r2SCAN+rVV10 run on Ge(100)-(2×1), with one H on each dimer atom, etch step (*Ge)2(*GeH)Ge(OH) + HF(g) → (*Ge)2GeF(OH) + *GeH2 (HF breaking the Ge-Ge dimer bond), 1.28 nm² cell finished: d(Ge–F) of the new bond in the product = 1.76 Å, d(Ge–H) of the new bond in the product = 1.53 Å